Formula  Symmetry  System  Functional  Work function [eV]  experimental value
La₂CP(0 0 1) surface  P1  terminated by La over P  r²SCAN  2.04  -
Sr3CaIr2O9  P21/c  (100) surface, ending in half a plane of Ca over O and Sr  r²SCAN  1.99  -
Fe₃VZr₂(101̄1) surface  R3̄m  terminated by a half layer of Fe over Zr  r²SCAN  3.07  -
Al₃Ni₄Ge(101̄1) surface  R3  terminated by NiGe over NiAl  r²SCAN  4.59  -
L12 Ir₃Ta(1 0 0) surface  Pm3̄m  terminated by 2 Ir over TaIr  r²SCAN  4.96  -
Cu₃CaO₄(1 1 1) surface  Pm3̄n  terminated by Ca over Cu₃O₄  r²SCAN  3.36  -
MnGaGe  P4/nmm  (100) surface, ending in MnGaGe over MnGaGe  r²SCAN  4.21  -
FeMoWB₂(0 1 1) surface  Imm2  terminated by a half layer of Fe over MoB  r²SCAN  4.03  -
α-molybdenum disilicide(1 0 1) surface  I4/mmm  terminated by Si over Mo  r²SCAN  5.07  MoSi2 (I4/mmm): work function 4.5 eV (approximate mid-value of reported values)
Ir₈Ca₄As₇(0 0 1) surface  P2₁/m  terminated by Ir over As and CaAs  r²SCAN  4.14  -
AuRhLa₂(0 0 1) surface  Amm2  terminated by Rh over La  r²SCAN  3.21  -
Mn3FeSi4  R3  (10-11) surface, ending in MnSi over MnSi and Mn  r²SCAN  4.40  -
IrF3  R-3c  (10-11) surface, ending in half a plane of Ir over F  r²SCAN  7.13  -
NbVCr  Imma  (011) surface, ending in VCr2 over Nb  r²SCAN  4.89  -
ZnAg₄Ca₅(1 0 0) surface  P4/mmm  terminated by Ag₄Zn over 5 Ca  r²SCAN  3.84  -
MoSi2-type AlAu₂(1 1 0) surface  -  terminated by AlAu2 over AlAu2  r²SCAN  4.80  -
Zr5C3As2  R-3m  (01-12) surface, ending in As over Zr, Zr, C and ZrC  r²SCAN  4.06  -
FeMoTa₄(1 0 0) surface  P4/mmm  terminated by Ta₂Mo over Ta₂Fe  r²SCAN  3.91  -
L21 GaVRu₂(1 1 1) surface  -  terminated by a half layer of Ga over Ru  r²SCAN  4.56  -
La2Bi  I4/mmm  (110) surface, ending in half a plane of La over LaBi  r²SCAN+rVV10  3.07  -
Nb₇La₈O₂₂(1 1 0) surface  Ccc2  terminated by O over O and NbO  r²SCAN  2.37  -
InP₃ (indium triphosphide)  R3̄m  (101̄1) surface, terminated by In over P  r²SCAN  4.57  -
Ni₇Ge₄(1 4 1) surface  Imm2  terminated by NiGe over NiGe and 4 Ni  r²SCAN  4.87  -
Al₄CuPdY₂(1 0 0) surface  Amm2  terminated by a half layer of YCu over Al  r²SCAN  3.12  -
MnWTa₄(1 0 0) surface  P4/mmm  terminated by Ta₂Mn over Ta₂W  r²SCAN  3.91  -
CuYb(0 0 1) surface  Pnma  terminated by CuYb over CuYb  r²SCAN  2.93  -
Mg₁₇Y₂(0001) surface  R3̄m  terminated by Mg over Y₂Mg₆  r²SCAN  3.72  -
Sn₃In₃Mg₂(0 0 1) surface  Pmmm  terminated by InSn over MgIn  r²SCAN  4.22  -
AlCuNiLa(101̄1) surface  R3m  terminated by a half layer of Al over Cu  r²SCAN  4.01  -
Ga₅CoEr(1 0 1) surface  P4/mmm  terminated by Ga over Ga and CoGa  r²SCAN  4.55  -
Cr3GaN  P-4m2  (110) surface, ending in 2 Cr over CrGaN  r²SCAN  3.89  -
Rh₃LaSi₂(1 0 1) surface  Imma  terminated by Rh over 2 Si  r²SCAN  4.25  -